Q: What does r²SCAN give for tetragonal WMo4Cr in P4/mmm, No. 123?
A: The plasma frequency is 6.28 eV, the rms Fermi velocity is 7.09 ×10⁵ m/s, the resistivity times mean free path is 9.47 ×10⁻¹⁶ Ω m², the lowest plasma frequency is 6.21 eV, the highest plasma frequency is 6.32 eV and the resistivity times mean free path along best axis is 9.38 ×10⁻¹⁶ Ω m².